2H-tungsten diselenide, interstitial K (K$_{i}$) / HSE06 / distance from the K atom to its nearest neighbour, Se (charge +1) 2.76 Å